Simulation summary

crystal; system; theory; remark; ¹⁷O quadrupole coupling C_Q (eQV_zz/h) [MHz]
amorphous form of InGaZnO₄; "O atom (bonded to 1 In, 1 Ga and 1 Zn; to 2 In, 1 Ga and 1 Zn without the defect; 3.32 Å from the defect) at interstitial H (charge -1; as a hydroxyl; nearest metals Zn at 2.4 Å, Ga at 2.5 Å, Ga at 2.5 Å, In at 2.7 Å and Zn at 3.2 Å)"; HSE06 on r²SCAN geometries; "such values missed their lab check; a learned potential made the glass; metals trap two of the electrons, and in HSE06 such forms are almost never as stable as charge +1; includes a lasting rearrangement of the glass"; 5.90